At the r²SCAN+U+rVV10 level, Cu3FeGaRh3O9 (P3m1) shows a non-collinear energy gain ΔE at fixed cell and atomic positions of 0.6 meV per magnetic atom and a stabilization energy of the lowest collinear or noncollinear state relative to the ferromagnet of 8 meV per magnetic atom.